Computed values

Q: What does r2SCAN give for GaB₄As₃PSb (space group P1) (remark: doubtful)?
A: The mean electron mass is 0.30 m_e.

Q: What does HSE06 give for Zr2C (space group P-3m1)?
A: The calculated band gap is 0.00 eV.